Computed values

When the non-close-packed step running along [1-100] on the (0001) surface of cobalt [P6_3/mmc] (no reconstruction, monolayer-high) is calculated with RPBE on rescaled PBEsol geometries (remark: the same calculation in r2SCAN+rVV10 missed its lab check), the step formation energy per unit length normalized to that of the close-packed steps (A and B in turn) is 1.10 and the step formation energy β per unit length extrapolated to infinite terrace width from 2.5–6.1 Å wide terraces is 169.1 meV/Å.